formula	symmetry	case	theory	calculated band gap Eg [eV]
Tl₂VF₄	I4/mmm, #139	-	r2SCAN meta-GGA	0.00
La₃MgO	Pm3̄m, #221	ε_[001] = -1%, uniaxial	HSE06 hybrid DFT	0.00
CH4N2O	Pnma	at 2 GPa	M06-HF	12.89
MgCd2ZnTe4	R3m	R3m order with 10% unlike pairs	GAM	1.01
SbNi₈CuSn₂	P3m1, #156	-	DFT (PBEsol)	0.00
SeO₂	Pmc2₁, #26	(010) plane strained biaxially by +2%	DSH	6.32
Ag₂LiPCl₆	R3, #146	-	GLLB-SC	5.56
Mg2AlSi2	Immm	+1.6% uniaxial strain along [010]	N12-SX	0.00